Zr3Hf5C8 (P3m1, trigonal) by r²SCAN -> density of states within about 0.4 eV of the Fermi level 0.185 states/eV per atom
ZrTiCoPd, (110) film, about 8 Å thick (on the ordered crystal's own axes), with Ni for the outermost Co by optB88-vdW -> density of states within about 0.2 eV of the Fermi level 0.971 states/eV per atom
Zn4MoZr (F-43m, cubic), neutral V_Zn, supercell size: 24 atoms by HSE -> density of states within about 0.4 eV of the Fermi level 0.432 states/eV per atom
Ba7Au2In2 (C2/m) by MS-PBEl (remark: doubtful: the average over energy may be far from the value at the Fermi level itself, and can even change the other way) -> density of states within about 0.4 eV of the Fermi level 1.014 states/eV per atom
MgZrNi2Bi2 (I-42d) by GGA-PBEsol (remark: without LO-TO splitting) -> highest zone-center phonon frequency 236 cm⁻¹
HfP2O6ClF (P3m1, trigonal) by MS2 (remark: doubtful) -> hole mass (harmonic mean over directions) 2.477 m_e
(010) InAgMg2S4 surface (Cm, monoclinic), thickness t = 10.1 Å by r2SCAN+D4 -> electron affinity 4.1 eV
ZrWMoN2 (Cc), (010) surface, 5.2 Å film by r²SCAN -> calculated band gap 0.0 eV
CuNbSe2 (P6_3mc, hexagonal), neutral Cu_i, 32-atom supercell, referenced to the pure elements by GGA-PBEsol -> formation energy 1.4 eV
CaPtCuGa2 (I-4m2), neutral Cu-on-Ga antisite, 25-atom cell, from the pure elements by HSE (remark: doubtful: it includes the strain energy of another functional's geometry) -> formation energy 0.9 eV
Pd3Bi (Pmma), (100) surface, 16.4 Å film by r²SCAN -> density of states within about 0.2 eV of the Fermi level 0.476 states/eV per atom
Zn8PdCa3 (C2/m, monoclinic) by EV93 -> calculated band gap 0.0 eV